With BEEF-vdW, we obtain for a (010) slab of Sn2Te5 in C2/m, #12 (8.6 Å slab) a CBM depth below vacuum of 4.3 eV.
With TASK, we obtain for a (010) slab of AlNbO4 in P21212, #18 (7.4 Å slab) a CBM depth below vacuum of 3.2 eV.
With rVV10, we obtain for a 2D sheet of PtSe2Br2 in C2/m, #12 (3-layer slab) a CBM depth below vacuum of 5.4 eV.
With r2SCAN, we obtain for a (001) slab of KFeCl4 in P21/c, #14 (9.7 Å slab) a CBM depth below vacuum of 5.6 eV.
With PBEsol, we obtain for the (10-11) surface of Cs2Sb2Al2O7 in P-3m1 (8.7 Å film) a CBM depth below vacuum of 2.8 eV.
With r2SCAN, we obtain for a (010) slab of Cs2NiPo2 in Immm, #71 (4.2 Å slab) a CBM depth below vacuum of 3.3 eV.
Calculations on a (10-10) slab of FrSnAs in P63mc, #186 (7.3 Å slab) with r2SCAN yield a CBM depth below vacuum of 2.3 eV.
Calculations on a (010) slab of Li2O in Pnma, #62 (7.7 Å slab) with PBEsol+D3 yield a CBM depth below vacuum of 1.2 eV.
Calculations on a (10-10) film of MgSc2SnO6 (about 9 Å thick (on the ordered crystal's own axes)) with LDA yield a CBM depth below vacuum of 4.5 eV.
Calculations on a 2D sheet of Hf2ZrSn2S10 in Cm, #8 (2-layer slab) with LDA yield a CBM depth below vacuum of 6.2 eV.
With r²SCAN+SOC, we obtain for a (11-20) slab of In5NAs3Sb in R3m, #160 (6.3 Å slab) a CBM depth below vacuum of 4.4 eV.
Calculations on a sheet of SbSeCl in R-3m (3 layers) with r²SCAN+D3(BJ) (remark: doubtful) yield a CBM depth below vacuum of 5.3 eV.